reaction Rh(cod)(Cp)* + O* → Rh(cyclo[CCH₂CH₂CHCHCH₂CH₂CH])(Cp)* + OH* on Rh(100), cod: 1,5-cyclooctadiene
functional: RPBE//rev-vdW-DF2
remark: this method puts whole depositions too far uphill; an adsorbate's ring lies on the surface, and has nearly left its metal
reaction energy E_rxn, non-interacting separate adsorbates: -0.85 eV